First-principles data

Within PET-OMat-S (machine-learned potential), Ag5Sn (R32) is found to have a ΔHf of -0.02 eV per atom. Co4ZnGaN2 (P-6m2) was studied in GGA-PBEsol, where its ΔHf equals -0.08 eV per atom. Within MS1, SrPb5Te6 (C2/m) (remark: doubtful: it includes the strain energy of another functional's geometry) is found to have a ΔHf of -0.61 eV per atom. Within r2SCAN+rVV10, HfPtS4 (P2/m) is found to have a ΔHf of -1.11 eV per atom. YNbNi2Sn2 (R3m) was studied in LDA (remark: doubtful: it includes the strain energy of another functional's geometry), where its ΔHf equals -0.58 eV per atom. Within MACE-MPA-0 (machine-learned potential), Sr12Ag2AlIn (Cmmm) is found to have a ΔHf of -0.14 eV per atom. Within LDA, CrMoP8 (C2) (remark: doubtful: it includes the strain energy of another functional's geometry) is found to have a ΔHf of -0.38 eV per atom. Within MACE-MPA-0 (machine-learned potential), TaPt2 (Fd-3m) is found to have a ΔHf of -0.26 eV per atom.